HSE06-D3(BJ)//r2SCAN+rVV10 predicts that tetrakis(dimethylamido)hafnium adsorbed on a full inhibitor layer of FC6H4NH2 (bound by FC6H4NH2 + OH* → C6H5NF* + H2O; 3.3 per nm²) on amorphous HfO2 surface with an OH density of 6.7 nm⁻² (cell footprint 1.19 nm²) (remark: not checked against measurements; one patch of a glass that a learned potential made) has an energy of molecular adsorption, with negative values meaning bound of -0.85 eV.
ωB97M-V//r2SCAN+rVV10 predicts that bis(ethylcyclopentadienyl)ruthenium adsorbed on a full inhibitor layer of (3-aminopropyl)triethoxysilane (bound by APTES + H* → SiC7H18NO2* + C2H6O; 0.7 per nm²) on methylated a-SiO2 slab modeling SiOCH, bearing 2.8 Si-CH3 groups and 1.4 OH groups per nm² (cell footprint 1.45 nm²) (remark: not checked against measurements; one patch of a glass that a learned potential made; the slab may have a lower form) has an energy of molecular adsorption, with negative values meaning bound of -0.94 eV.
optB88-vdW//r2SCAN+rVV10 predicts that bis(ethylcyclopentadienyl)ruthenium adsorbed on a full inhibitor layer of acetone (bound by acetone → C3H5O* + ½ H2; 3.4 per nm²), less one molecule per cell, on pristine TiN(100) (cell footprint 1.78 nm²) (remark: not checked against measurements) has an energy of molecular adsorption, with negative values meaning bound of -1.32 eV.
rev-vdW-DF2//r2SCAN+rVV10 gives MoCl5 adsorbed on a full inhibitor layer of aniline (bound by aniline → C6H6N* + ½ H2; 3.9 per nm²), less one molecule per cell, on clean Cu(100) (cell footprint 1.01 nm²) (remark: not checked against measurements; the inhibitors move aside, over an unknown barrier) an energy of molecular adsorption, with negative values meaning bound of -2.94 eV.
rev-vdW-DF2//r2SCAN+rVV10 gives H2 adsorbed on a full inhibitor layer of trimethoxy(phenyl)silane (bound by SiPh(OMe)3 → SiC9H13O3* + ½ H2; 1.3 per nm²) on clean W(110) (cell footprint 1.48 nm²) (remark: r2SCAN+rVV10 missed its lab check on layers' densities and losses; some of the layer's molecules broke further as it was packed) an energy of molecular adsorption, with negative values meaning bound of -0.10 eV.
r2SCAN+rVV10 predicts that TiI4 adsorbed on a full inhibitor layer of butanethiol (bound by BuSH → C4H9S* + ½ H2; 5.7 per nm²) on clean Ru(0001) (cell footprint 1.57 nm²) (remark: not checked against measurements) has an energy of molecular adsorption, with negative values meaning bound of -0.83 eV.